{"formula": "decomposition of CH3OH* into CH2OH* and H* over Ir(111) with MeCp preadsorbed at 1.9 × 10¹⁴ cm⁻²", "case": "1.61 nm² surface supercell", "xc": "RPBE//rev-vdW-DF2", "remark": "any barrier to entering the layer is left out", "apparent activation energy relative to the gas-phase reactant [eV]": 1.11}